According to DFT (r2SCAN), Mn<sub>4</sub>MoV<sub>5</sub> (#123) has a net magnetic moment μ of 0.00 μB/atom.
According to DFT (r2SCAN), La2CuTiS5 (Cmc21) has a net magnetic moment μ of 0.00 μB/atom.